Calculated properties

## NbHfWO6 (P312)
DFT-r2SCAN results
E_f: -2.61 eV per atom

## Al4SnO8 (C2/m)
MACE-MPA-0 (machine-learned potential) results
bulk modulus B: 161 GPa